Crystal & Space group & Case & Method & Remark & Magnetization M [Bohr magnetons per atom] \\
\hline
hexagonal CeSeF & No. 194 & on the lattice of CeSF & r2SCAN & - & 0.33 \\
trigonal rhenium hexachloride (ReCl6) & No. 162 & -2% biaxial strain in the (0001) plane & LDA & - & 0.00 \\
tetragonal Ni3FeV2 & No. 123 & - & HSE06 & - & 0.60 \\
tetragonal AuCoTi4 & No. 123 & - & r2SCAN & - & 0.08 \\
tetragonal FeHfBC & No. 129 & +1.5% biaxial strain in the (001) plane & LDA & not the ground state & 0.29 \\
tetragonal Pt2MnTa & No. 139 & - & BEEF-vdW & - & 0.73 \\
cubic CoPt7 & No. 225 & on the lattice of Ru7Co & WC & - & 0.40 \\
hexagonal Ni5Sc & No. 191 & +2.25% shear strain between [1-100] and [11-20] & LDA & - & 0.24 \\
tetragonal Cd3Ni4Fe & No. 123 & - & PBEsol & - & 0.47 \\
monoclinic VMnSe3 & No. 11 & +1.5% biaxial strain in the (001) plane & HSE12s & - & 0.00 \\
orthorhombic PbAlFe14 & No. 65 & on the lattice of Fe14AlGe & r2SCAN & - & 2.23 \\
rhombohedral NiCuO2 & No. 166 & - & r2SCAN & - & 0.25 \\
Co2Pt4AuCu & P4mm & +3% biaxial strain in the (110) plane, other dimensions held & HSE06 & - & 0.70 \\
Ba2ScRuO6 & Fm-3m & - & MGGAC & not the ground state & 0.30 \\
Co3Rh5 & P4/mmm & - & BEEF-vdW & - & 0.74 \\
IrIn2BiO8 & Cmmm & -1.6% biaxial strain in the (001) plane & HSE06 & - & 0.17 \\